[HSE06 hybrid DFT] diamond cubic Si in Fd3̄m, (Hᵢ + Sn(Si)) complex, spin state with total moment 0 μB for defect charge +1 and 1 μB for defect charge 0, metastable form of the defect at charge +1 (remark: one charge is never the lowest (negative U); such energies were too low in their lab check): vertical transition energy for radiative electron capture, initial charge state +1 = 0.90 eV, vertical photoionisation energy for hole release from charge state +1 = 0.24 eV
[r2SCAN meta-GGA] beta-Si3N4 in P63/m, vacancy of N next to a vacancy of Si, on the N site with 3 Si neighbours at a mean 1.74 Å, net spin 1 μB at charge 0 and 0 μB at charge -1, in a metastable form at charge 0 (remark: such energies were too low in their lab check): vertical transition energy for radiative electron capture, initial charge state 0 = 3.57 eV, vertical photoionisation energy for hole release from charge state 0 = 1.42 eV
[HSE06 hybrid DFT] m-HfO₂, (Hᵢ + Sr(Hf)) complex, total magnetic moment 1 μB for q = 0 and 0 μB for q = -1 (remark: one charge is never the lowest (negative U); such energies were too low in their lab check): vertical transition energy for radiative electron capture, initial charge state 0 = 3.14 eV
[HISS] monoclinic Ga₂O₃, (V(O) + V(O)) complex, 3-fold Ga-coordinated O site (mean distance 1.91 Å) and 3-fold Ga-coordinated O site (mean distance 1.87 Å), total magnetic moment 1 μB for q = +1 and 0 μB for q = 0, metastable configuration for q = 0 (remark: one charge is never the lowest (negative U); such values missed their lab check): vertical transition energy for radiative electron capture, initial charge state +1 = 0.08 eV, E_opt (vertical), electron photoionization to the conduction band from charge 0 = 3.12 eV
[HSE06 hybrid DFT] wurtzite GaN in P6₃mc, Os(Ga), total magnetic moment 2 μB for q = +3 and 1 μB for q = +2 (remark: such energies were too low in their lab check): vertical transition energy for radiative electron capture, initial charge state +3 = 2.28 eV, vertical photoionisation energy for hole release from charge state +3 = 0.93 eV
[r2SCAN meta-GGA] α-quartz SiO₂ in P3₂21, Pb(Si), total magnetic moment 0 μB for q = 0 and 1 μB for q = -1 (remark: such energies were too low in their lab check): vertical transition energy for radiative electron capture, initial charge state 0 = 1.63 eV, E_opt (vertical), electron photoionization to the conduction band from charge -1 = 4.30 eV, vertical PL energy, valence band hole captured by the defect at q = -1 = 2.30 eV, vertical photoionisation energy for hole release from charge state 0 = 4.97 eV
[r2SCAN meta-GGA] diamond (C), Ni(C), total magnetic moment 1 μB for q = +1 and 2 μB for q = 0 (remark: the spin is unsure; such energies were too low in their lab check): vertical transition energy for radiative electron capture, initial charge state +1 = 3.07 eV, E_opt (vertical), electron photoionization to the conduction band from charge 0 = 3.43 eV, vertical PL energy, valence band hole captured by the defect at q = 0 = 0.93 eV, vertical photoionisation energy for hole release from charge state +1 = 1.29 eV
[HSE06 hybrid DFT] InGaZnO4 in P2/m, vacancy of Ga next to a vacancy of O, with its cations ordered, on the O site with 2 Ga + 2 Zn neighbours at a mean 1.99 Å, net spin 2 μB at charge +1 and 1 μB at charge 0 (remark: one charge is never the lowest (negative U); such energies were too low in their lab check): vertical transition energy for radiative electron capture, initial charge state +1 = 1.01 eV, E_opt (vertical), electron photoionization to the conduction band from charge 0 = 2.99 eV, vertical photoionisation energy for hole release from charge state +1 = 2.01 eV